Calculated properties

r²SCAN gives CdSiP<sub>2</sub> (cadmium silicon phosphide) (I-42d) a field gradient Vzz (Cd) of 6.53 ×10²¹ V/m², a field gradient's asymmetry (Cd) of 0.00, a field gradient Vzz (Si) of -0.021 ×10²¹ V/m², a field gradient's asymmetry (Si) of 0.00, a field gradient Vzz (P) of -5.06 ×10²¹ V/m² and a field gradient's asymmetry (P) of 0.85.